Computed values

At the r²SCAN level, interstitial Au in amorphous La2O3 (charge +3 e, most stable site in each amorphous cell, cell-averaged) (remark: a learned potential made the glass) shows a Bader charge of Au of 0.99 e and a net spin moment of 0.0 μB.
According to r²SCAN, gold diffusion via vacancies in NbSi2 (No. 180) (Si-site substitutional–vacancy pair, vacancy also on the Si site) has a Bader charge of Au (at the transition state) of -1.06 e, a magnetic moment of Au (at the transition state) of 0 μB, a relaxation volume (at the transition state) of 7.6 Å³, a shortest Au-Si distance (at the transition state) of 2.57 Å and a shortest Au-Nb distance (at the transition state) of 2.71 Å.